r2SCAN+rVV10 run on clean Ge(001)-(2×1) under −1.5% biaxial strain, reaction PH3(g) → PH2* + H* (dissociative adsorption) at the two atoms of one dimer (bare Ge and bare Ge), 2.48 nm² surface cell finished: bond distance of the new P-Ge bond in the product state = 2.34 Å, bond distance of the new H-Ge bond in the product state = 1.54 Å